One impact of a neutral 5 eV F atom on Si(100)-(2×1), with one F on each dimer atom (incident along the normal, aimed at a point 0.1 Å from the highest Si atom, on a line that passes 0.59 Å from F 1.5 Å above the top and 0.10 Å from Si at the top, slab at 0 K, depths below the host's highest atom, negative above it) was studied in r2SCAN molecular dynamics (remark: one trajectory, not a mean), where its projectile depth d(t = 80.2 fs) equals -1.10 Å, its projectile depth d(t = 101.6 fs) equals -0.52 Å, its projectile depth d(t = 169.9 fs) equals -0.55 Å, its projectile depth d(t = 264 fs) equals -1.76 Å, its projectile depth d(t = 276.6 fs) equals -1.59 Å and its projectile depth d(t = 349.1 fs) equals -1.59 Å.
One impact of a neutral 50 eV Ar atom on bare TiN(100) slab (normal incidence, on a line 0.63 Å from N at the top and 1.49 Å from Ti 0.2 Å below the top, slab at 0 K, depth measured down from the highest host atom, negative above it) was studied in r2SCAN molecular dynamics (remark: one trajectory, not a mean), where its projectile depth d(t = 24.6 fs) equals -0.47 Å, its projectile depth d(t = 31.9 fs) equals 0.06 Å, its projectile depth d(t = 93 fs) equals 0.43 Å, its projectile depth d(t = 149.4 fs) equals -1.33 Å, its projectile depth d(t = 174.8 fs) equals -2.54 Å and its projectile depth d(t = 204.8 fs) equals -4.36 Å.